Simulation summary

## a-In–Ga–Zn–O with cation ratio In:Ga:Zn = 1:1:2, 12 O atoms (those within 4 Å of the defect) at an O vacancy holding one H (charge -1; as H on metal; the missing O was bonded to 1 In and 3 Zn; nearest metals Zn at 1.7 Å, In at 1.8 Å, Zn at 2.2 Å, Zn at 2.5 Å and Zn at 3.5 Å)
r2SCAN results
remark: not checked against measurements; a learned potential made the glass; it may ionize in a larger cell; metals trap two of the electrons, and in HSE06 such forms are almost never as stable as charge +1; without the cell's charged background, about 0.2 eV higher per unit of positive charge
mean initial-state O 1s core-level shift (CLS) in binding energy vs. the same atoms without the defect: 0.01 eV

## a-In–Ga–Zn–O with cation ratio In:Ga:Zn = 1:3:6, 11 O atoms (those within 4 Å of the defect) at an O vacancy (charge +2; the missing O was bonded to 1 Ga and 3 Zn; nearest metals Zn at 1.7 Å, Ga at 2.3 Å, Ga at 2.6 Å, Zn at 2.8 Å and Zn at 2.8 Å)
r2SCAN results
remark: not checked against measurements; a learned potential made the glass; includes a lasting rearrangement of the glass; without the cell's charged background, about 0.2 eV higher per unit of positive charge
mean initial-state O 1s core-level shift (CLS) in binding energy vs. the same atoms without the defect: -0.17 eV

## a-In–Ga–Zn–O with cation ratio In:Ga:Zn = 3:1:1, 16 O atoms (those within 4 Å of the defect) at an O vacancy holding two H (charge 0; as two H on metals; the missing O was bonded to 3 In and 1 Zn; nearest metals In at 2.1 Å, In at 2.1 Å, Zn at 2.3 Å, In at 2.5 Å and Zn at 2.9 Å)
r2SCAN results
remark: not checked against measurements; a learned potential made the glass
mean initial-state O 1s core-level shift (CLS) in binding energy vs. the same atoms without the defect: 0.00 eV

## amorphous Ga-Zn oxide (Ga:Zn = 1:1), 14 non-hydroxyl O atoms (those within 4 Å of the defect) at interstitial H (charge +1; as a hydroxyl; nearest metals Ga at 2.4 Å, Ga at 2.5 Å, Zn at 2.8 Å, Zn at 2.8 Å and Ga at 3.0 Å)
r2SCAN results
remark: not checked against measurements; a learned potential made the glass; without the cell's charged background, about 0.2 eV higher per unit of positive charge
mean initial-state O 1s core-level shift (CLS) in binding energy vs. the same atoms without the defect: 0.20 eV

## amorphous HfO2 on amorphous In3GaZn2O8, model's 36 O atoms bonded to three Hf in the amorphous HfO2 in a stack
PBEsol on HSE06 geometries results
remark: atoms' shifts narrowly missed their lab check; one small model of the interface
site-averaged O 1s XPS binding energy shift from the mean peak position inside the amorphous HfO2 (initial-state approximation): 0.00 eV
initial-state O 1s XPS shift (minimum, referenced to the average peak position inside the amorphous HfO2 film): -0.84 eV
highest initial-state contribution to the oxygen 1s binding-energy shift relative to the mean line inside the a-HfO2: 0.30 eV

## amorphous In-Ga oxide (In:Ga = 2:1), 13 O atoms (those within 4 Å of the defect) at an O vacancy holding one H (charge -1; as H on metal; the missing O was bonded to 2 In and 1 Ga; nearest metals Ga at 1.8 Å, In at 2.0 Å, In at 2.4 Å, In at 3.4 Å and In at 3.5 Å)
r2SCAN results
remark: not checked against measurements; a learned potential made the glass; it may ionize in a larger cell; metals trap two of the electrons, and in HSE06 such forms are almost never as stable as charge +1; includes a lasting rearrangement of the glass; without the cell's charged background, about 0.2 eV higher per unit of positive charge
mean initial-state O 1s core-level shift (CLS) in binding energy vs. the same atoms without the defect: 0.12 eV

## amorphous In-Ga mixed oxide with a molar In-to-Ga ratio of 3:1, 12 O atoms (those within 4 Å of the defect) at an O vacancy (charge +2; the missing O was bonded to 2 In and 1 Ga; nearest metals In at 2.3 Å, Ga at 2.3 Å, In at 2.4 Å, Ga at 3.2 Å and In at 3.4 Å)
r2SCAN results
remark: not checked against measurements; a learned potential made the glass; includes a lasting rearrangement of the glass; without the cell's charged background, about 0.2 eV higher per unit of positive charge
mean initial-state O 1s core-level shift (CLS) in binding energy vs. the same atoms without the defect: 0.26 eV

## a-In–Ga–Zn–O with cation ratio In:Ga:Zn = 3:2:1, 14 non-hydroxyl O atoms (those within 4 Å of the defect) at interstitial H (charge +1; as a hydroxyl; nearest metals Ga at 2.4 Å, In at 2.6 Å, Ga at 2.7 Å, Ga at 3.1 Å and Ga at 3.2 Å)
r2SCAN results
remark: not checked against measurements; a learned potential made the glass; includes a lasting rearrangement of the glass; without the cell's charged background, about 0.2 eV higher per unit of positive charge
mean initial-state O 1s core-level shift (CLS) in binding energy vs. the same atoms without the defect: 0.09 eV

## a-In–Ga–Zn–O with cation ratio In:Ga:Zn = 2:1:2, 11 O atoms (those within 4 Å of the defect) at an O vacancy (charge 0; the missing O was bonded to 2 In and 2 Ga; nearest metals In at 1.9 Å, Ga at 2.1 Å, Ga at 2.2 Å, In at 2.4 Å and Zn at 2.9 Å)
r2SCAN results
remark: not checked against measurements; a learned potential made the glass; it may ionize in a larger cell
mean initial-state O 1s core-level shift (CLS) in binding energy vs. the same atoms without the defect: 0.16 eV

## amorphous Ga-Zn oxide (Ga:Zn = 2:1), 14 non-hydroxyl O atoms (those within 4 Å of the defect) at interstitial H (charge -1; as a hydroxyl; nearest metals Zn at 2.3 Å, Ga at 2.4 Å, Ga at 2.5 Å, Zn at 2.6 Å and Ga at 3.3 Å)
r2SCAN results
remark: not checked against measurements; a learned potential made the glass; it may ionize in a larger cell; metals trap two of the electrons; without the cell's charged background, about 0.2 eV higher per unit of positive charge
mean initial-state O 1s core-level shift (CLS) in binding energy vs. the same atoms without the defect: -0.10 eV

## amorphous In-Zn mixed oxide with a molar In-to-Zn ratio of 2:1, 11 non-hydroxyl O atoms (those within 4 Å of the defect) at interstitial H (charge +1; as a hydroxyl; nearest metals Zn at 2.3 Å, Zn at 2.4 Å, In at 2.7 Å, Zn at 2.9 Å and In at 2.9 Å)
r2SCAN results
remark: not checked against measurements; a learned potential made the glass; without the cell's charged background, about 0.2 eV higher per unit of positive charge
mean initial-state O 1s core-level shift (CLS) in binding energy vs. the same atoms without the defect: 0.07 eV

## amorphous Ga-Zn mixed oxide with a molar Ga-to-Zn ratio of 1:2, 12 O atoms (those within 4 Å of the defect) at interstitial H (charge -1; as H on metal; nearest metals Zn at 1.7 Å, Zn at 1.7 Å, Zn at 2.6 Å, Ga at 2.7 Å and Zn at 2.7 Å)
r2SCAN results
remark: not checked against measurements; a learned potential made the glass; usually not the lowest form at this charge; without the cell's charged background, about 0.2 eV higher per unit of positive charge
mean initial-state O 1s core-level shift (CLS) in binding energy vs. the same atoms without the defect: -0.19 eV

## amorphous In-Ga oxide (In:Ga = 1:5), 108 O atoms, defect-free, quenched sample 5
r2SCAN results
remark: not checked against measurements; a learned potential made the glass
mean initial-state O 1s BE shift of the 3 atoms with 2 Ga nearest neighbors (vs. the overall O mean): -0.62 eV
mean initial-state O 1s BE shift of the 46 atoms with 3 Ga nearest neighbors (vs. the overall O mean): 0.16 eV
mean initial-state O 1s BE shift of the 6 atoms with 4 Ga nearest neighbors (vs. the overall O mean): 0.25 eV
initial-state ΔBE(O 1s), avg. of the 8 atoms bonded to 2 In + 1 Ga vs. avg. of all O: -0.43 eV
initial-state ΔBE(O 1s), avg. of the 4 atoms bonded to 2 In + 2 Ga vs. avg. of all O: 0.25 eV
initial-state ΔBE(O 1s), avg. of the 38 atoms bonded to 1 In + 2 Ga vs. avg. of all O: -0.13 eV

## amorphous In-Ga oxide (In:Ga = 1:2), 12 O atoms (those within 4 Å of the defect) at interstitial H (charge -1; as H on metal; nearest metals Ga at 1.5 Å, Ga at 1.9 Å, Ga at 2.8 Å, In at 3.0 Å and Ga at 3.1 Å)
r2SCAN results
remark: not checked against measurements; a learned potential made the glass; usually not the lowest form at this charge; without the cell's charged background, about 0.2 eV higher per unit of positive charge
mean initial-state O 1s core-level shift (CLS) in binding energy vs. the same atoms without the defect: -0.02 eV

## a-In–Ga–Zn–O with cation ratio In:Ga:Zn = 2:3:1, 14 O atoms (those within 4 Å of the defect) at an O vacancy (charge +2; the missing O was bonded to 2 In, 1 Ga and 1 Zn; nearest metals In at 2.0 Å, Zn at 2.0 Å, In at 2.4 Å, Ga at 2.6 Å and Ga at 3.6 Å)
r2SCAN results
remark: not checked against measurements; a learned potential made the glass; without the cell's charged background, about 0.2 eV higher per unit of positive charge
mean initial-state O 1s core-level shift (CLS) in binding energy vs. the same atoms without the defect: 0.10 eV

## amorphous InGaZnO4 capped with amorphous HfO2, model's 4 O atoms bonded to two Hf, one In and one Zn in the amorphous HfO2 in a stack
PBEsol on HSE06 geometries results
remark: atoms' shifts narrowly missed their lab check; one small model of the interface
site-averaged O 1s XPS binding energy shift from the mean peak position inside the amorphous HfO2 (initial-state approximation): 0.32 eV
initial-state O 1s XPS shift (minimum, referenced to the average peak position inside the amorphous HfO2 film): 0.13 eV
highest initial-state contribution to the oxygen 1s binding-energy shift relative to the mean line inside the a-HfO2: 0.60 eV

## amorphous Ga-Zn mixed oxide with a molar Ga-to-Zn ratio of 5:1, 12 non-hydroxyl O atoms (those within 4 Å of the defect) at interstitial H (charge +1; as a hydroxyl; nearest metals Ga at 2.4 Å, Ga at 2.4 Å, Ga at 2.4 Å, Ga at 2.5 Å and Ga at 2.9 Å)
r2SCAN results
remark: not checked against measurements; a learned potential made the glass; without the cell's charged background, about 0.2 eV higher per unit of positive charge
mean initial-state O 1s core-level shift (CLS) in binding energy vs. the same atoms without the defect: 0.13 eV

## amorphous In-Zn oxide (In:Zn = 1:3), 14 O atoms (those within 4 Å of the defect) at an O vacancy holding one H (charge -1; as H on metal; the missing O was bonded to 1 In and 3 Zn; nearest metals In at 1.7 Å, Zn at 1.9 Å, Zn at 2.0 Å, Zn at 2.2 Å and Zn at 3.1 Å)
r2SCAN results
remark: not checked against measurements; a learned potential made the glass; it may ionize in a larger cell; metals trap two of the electrons, and in HSE06 such forms are almost never as stable as charge +1; without the cell's charged background, about 0.2 eV higher per unit of positive charge
mean initial-state O 1s core-level shift (CLS) in binding energy vs. the same atoms without the defect: -0.09 eV

## amorphous In-Zn mixed oxide with a molar In-to-Zn ratio of 1:5, 9 non-hydroxyl O atoms (those within 4 Å of the defect) at interstitial H (charge -1; as a hydroxyl; nearest metals Zn at 2.2 Å, Zn at 2.3 Å, Zn at 2.4 Å, Zn at 2.4 Å and Zn at 2.5 Å)
r2SCAN results
remark: not checked against measurements; a learned potential made the glass; metals trap two of the electrons, and in HSE06 such forms are almost never as stable as charge +1; includes a lasting rearrangement of the glass; without the cell's charged background, about 0.2 eV higher per unit of positive charge
mean initial-state O 1s core-level shift (CLS) in binding energy vs. the same atoms without the defect: -0.25 eV

## a-In–Ga–Zn–O with cation ratio In:Ga:Zn = 2:1:1, 9 non-hydroxyl O atoms (those within 4 Å of the defect) at interstitial H (charge -1; as a hydroxyl; nearest metals Zn at 2.4 Å, Zn at 2.4 Å, Ga at 2.8 Å, In at 2.9 Å and Ga at 3.0 Å)
r2SCAN results
remark: not checked against measurements; a learned potential made the glass; it may ionize in a larger cell; metals trap two of the electrons, and in HSE06 such forms are almost never as stable as charge +1; without the cell's charged background, about 0.2 eV higher per unit of positive charge
mean initial-state O 1s core-level shift (CLS) in binding energy vs. the same atoms without the defect: -0.12 eV

## amorphous In-Ga mixed oxide with a molar In-to-Ga ratio of 1:1, 12 non-hydroxyl O atoms (those within 4 Å of the defect) at interstitial H (charge -1; as a hydroxyl; nearest metals Ga at 2.6 Å, In at 2.6 Å, In at 2.6 Å, Ga at 3.1 Å and In at 3.2 Å)
r2SCAN results
remark: not checked against measurements; a learned potential made the glass; it may ionize in a larger cell; metals trap two of the electrons, and in HSE06 such forms are almost never as stable as charge +1; includes a lasting rearrangement of the glass; without the cell's charged background, about 0.2 eV higher per unit of positive charge
mean initial-state O 1s core-level shift (CLS) in binding energy vs. the same atoms without the defect: -0.10 eV

## Ga2O3 (amorphous), 12 O atoms (those within 4 Å of the defect) at interstitial H (charge -1; as H on metal; nearest metals Ga at 1.6 Å, Ga at 1.8 Å, Ga at 2.8 Å, Ga at 2.9 Å and Ga at 3.0 Å)
r2SCAN results
remark: not checked against measurements; a learned potential made the glass; usually not the lowest form at this charge; without the cell's charged background, about 0.2 eV higher per unit of positive charge
mean initial-state O 1s core-level shift (CLS) in binding energy vs. the same atoms without the defect: -0.20 eV

## InGaZnO4 (amorphous), 19 O atoms (those within 4 Å of the defect) at an O vacancy with one H 4.1 Å away (charge -1; as H on metal; the missing O was bonded to 2 Ga and 1 Zn; the metals nearest to the vacant site are In at 2.0 Å, In at 2.1 Å, In at 2.4 Å, Ga at 2.8 Å and Ga at 3.5 Å)
r2SCAN results
remark: not checked against measurements; a learned potential made the glass; it may ionize in a larger cell; metals trap two of the electrons, and in HSE06 such forms are almost never as stable as charge +1; without the cell's charged background, about 0.2 eV higher per unit of positive charge
mean initial-state O 1s core-level shift (CLS) in binding energy vs. the same atoms without the defect: -0.23 eV

## a-In–Ga–Zn–O with cation ratio In:Ga:Zn = 5:1:6, 12 non-hydroxyl O atoms (those within 4 Å of the defect) at interstitial H (charge +1; as a hydroxyl; nearest metals In at 2.5 Å, In at 2.6 Å, In at 2.7 Å, Ga at 2.7 Å and Zn at 3.0 Å)
r2SCAN results
remark: not checked against measurements; a learned potential made the glass; without the cell's charged background, about 0.2 eV higher per unit of positive charge
mean initial-state O 1s core-level shift (CLS) in binding energy vs. the same atoms without the defect: -0.01 eV